First-principles data

Within EV93, the (100) surface of Pd8GaTe2 (P-1) (8.1 Å film) is found to have an average DOS within approximately ±0.2 eV of the Fermi level of 0.559 states/eV per atom. the Hf3RhAu2Al3 (10-10) surface (P-62m, hexagonal) (11.5 Å thick film) was studied in MS-B86bl, where its average DOS within approximately ±0.2 eV of the Fermi level equals 0.492 states/eV per atom. The (001) surface of Zr2TiRh3 (Immm) (14.6 Å film) was studied in PBEsol, where its average DOS within approximately ±0.2 eV of the Fermi level equals 0.577 states/eV per atom. the CaScSe2 (1 0 0) surface (P4/nmm, tetragonal) (6.0 Å thick film) was studied in r2SCAN, where its average DOS within approximately ±0.2 eV of the Fermi level equals 0.544 states/eV per atom. the Nb2RhAu2 (0 1 0) surface (Immm, orthorhombic) (8.0 Å thick film) was studied in HSE06, where its average DOS within approximately ±0.2 eV of the Fermi level equals 0.629 states/eV per atom. the Pt2Pd7 (11-20) surface (P-31m, trigonal) (4.8 Å thick film) was studied in HISS, where its average DOS within approximately ±0.2 eV of the Fermi level equals 0.893 states/eV per atom. Within PBEsol, the Zn2In3 (1 0 0) surface (P4/mbm, tetragonal) (10.8 Å thick film) (remark: doubtful) is found to have an average DOS within approximately ±0.2 eV of the Fermi level of 0.449 states/eV per atom. Within PBEsol, a (100) film of Hf5In2 (about 13 Å thick ({211} on the underlying cubic axes)) is found to have an average DOS within approximately ±0.2 eV of the Fermi level of 1.137 states/eV per atom. Within HISS, Ca3Pd2Ag (P4/mmm, tetragonal) is found to have an average DOS within approximately ±0.2 eV of the Fermi level of 0.308 states/eV per atom. the PdNi2Zn3 (1 1 0) surface (P4/mmm, tetragonal) (3.9 Å thick film) was studied in r2SCAN (remark: doubtful), where its average DOS within approximately ±0.2 eV of the Fermi level equals 0.462 states/eV per atom. Within PBEsol, the Pd2Al (1 0 0) surface (Pnma, orthorhombic) (10.8 Å thick film) is found to have an average DOS within approximately ±0.2 eV of the Fermi level of 0.406 states/eV per atom. Within r2SCAN, a sheet of HfV2SnS8 (Pm, monoclinic) (1 layer thick) is found to have an average DOS within approximately ±0.2 eV of the Fermi level of 0.310 states/eV per atom, a spin polarization near the Fermi level of 90.83 % and a maximum spin magnetic moment on a single atom of 1.216 μB. Within r2SCAN, the (11-20) surface of YTaN2 (P63/mmc) (6.3 Å film) is found to have an average DOS within approximately ±0.2 eV of the Fermi level of 0.380 states/eV per atom. Within HSE06, the Pd4Ag (0 0 1) surface (Immm, orthorhombic) (20.8 Å thick film) is found to have an average DOS within approximately ±0.2 eV of the Fermi level of 0.937 states/eV per atom. Within optPBE-vdW, the beta-LiSn (0 0 1) surface (I4_1/amd, tetragonal) (17.1 Å thick film) is found to have an average DOS within approximately ±0.2 eV of the Fermi level of 0.416 states/eV per atom. Within r2SCAN, the Hf5TaRu6 (0 0 1) surface (Immm, orthorhombic) (6.8 Å thick film) is found to have an average DOS within approximately ±0.2 eV of the Fermi level of 0.614 states/eV per atom.